DFT results

The band of the umbrella of GeH3 bonded to Ge (one mode per cell) at the reacting site after the step Ge2H6(g) → Ge2H5* + H* (at the two atoms of one dimer (bare Si and bare Si)) on otherwise H-covered Si(001)-2×1 (2.4 nm² cell) was studied in rev-vdW-DF2 (remark: not checked against measurements; the product may have lower forms), where its IIR per cell (E ⊥ surface) equals 8.8 km/mol.
The band of the twist of BH2 bonded to two Ge (one mode per cell) at the reacting site after the step BH3(g) → BH2* + H* (at the two atoms of one dimer (bare Ge and bare Ge)) on adsorbate-free Ge(001)-(2x1) (2.6 nm² cell) was studied in rev-vdW-DF2 (remark: not checked against measurements; other bonds also changed, which the equation doesn't show; the product may have lower forms), where its IIR per cell (E ⊥ surface) equals 0.0 km/mol.
Within rev-vdW-DF2, the band of the scissor of NH2 bonded to Hf and Si (3 modes per cell) at the reacting site after the step N-H* + HfBr4 → N-HfBr3* + HBr on β-Si3N4(0001) with NH2 and NH coverages of 6.0 and 6.0 nm⁻² (1.5 nm² cell) (remark: not checked against measurements; the product may have lower forms) is found to have an IIR per cell (E ⊥ surface) of 29 km/mol.
Within PBEsol, the band of the symmetric In-C stretch of CH3 bonded to In (one mode per cell) at the reacting site after the step Hf-O-H* + InMe3 → Hf-O-InMe2* + CH4 (earlier: HfCl4 binds at O-H and loses Cl as HCl, then H2O replaces the grafted group's Cl with OH, releasing HCl (three times)) on hydroxylated (101) face of α-cristobalite SiO2 with 4.9 OH nm⁻² present as single silanols (1.6 nm² cell) (remark: not checked against measurements; noisy force constants; the product may have lower forms) is found to have an IIR per cell (E ⊥ surface) of 0.0 km/mol.
The band of the C-H stretch of CH bonded to two C and Ru (7 modes per cell) at the reacting site after the step RuCp2 → C10H9Ru* + H* (RuCp2 dissociates at a C-H bond of a ring) on uncovered (0001) face of ruthenium (1.0 nm² cell) was studied in rev-vdW-DF2 (remark: not checked against measurements; the product may have lower forms), where its IIR per cell (E ⊥ surface) equals 4.2 km/mol.
Within PBEsol, the band of the Mo-O stretch of O bonded to C and three Mo (mixed with the skeletal bend at Mo bonded to 10 Mo and O; the lower in wavenumber of 2 such; one mode per cell) at the reacting site before the step OMe* → H2C=O* + H* (earlier: OMe is adsorbed alone) on uncovered (110) face of molybdenum (1.1 nm² cell) (remark: not checked against measurements) is found to have an IIR per cell (E ⊥ surface) of 0.1 km/mol.
The band of the Ga-O stretch of OH bonded to Ga and Mo (one mode per cell) at the reacting site before the step O-H* + O-MoO2Cl* → (O)2MoO2* + HCl (earlier: MoO2Cl2 binds at O-H and loses Cl as HCl) on amorphous InGaZnO4 surface with 6.9 OH groups per nm² (1.2 nm² cell) was studied in PBEsol (remark: not checked against measurements; one small patch, and a learned potential made the glass; rough, from few k-points), where its total in-plane IR intensity per cell (both components added) equals 100 km/mol.
The band of the O-H stretch of hydrogen-bonded OH bonded to two Hf (the highest in wavenumber of 3 such; one mode per cell) at the reacting site after the step O-H* + TaCl5 → O-TaCl4* + HCl on hydroxylated m-HfO2(-111) surface (OH coverage: 2.3 nm⁻² terminal, 2.3 nm⁻² bridging) (1.3 nm² cell) was studied in rev-vdW-DF2 (remark: not checked against measurements; the product may have lower forms), where its IIR per cell (E ⊥ surface) equals 250 km/mol.
Within PBEsol, the band of the antisymmetric Si-O stretch of O bonded to C and Si (one mode per cell) at the reacting site after the step O-H* + SiPh(OMe)3 → O-SiPh(OMe)2* + MeOH on α-Al2O3(0001) (hydroxylated, bridging OH: 15.3 nm⁻²) (1.4 nm² cell) (remark: not checked against measurements; the product may have lower forms) is found to have an IIR per cell (E ⊥ surface) of 4.8 km/mol.
The band of the antisymmetric deformation of CH3 bonded to N (3 modes per cell) at the reacting site after the step SiMe3(NMe2) → SiMe3* + NMe2* on uncovered (100) face of copper (1.0 nm² cell) was studied in r²SCAN+rVV10 (remark: not checked against measurements; the product may have lower forms), where its IIR per cell (E ⊥ surface) equals 2.8 km/mol.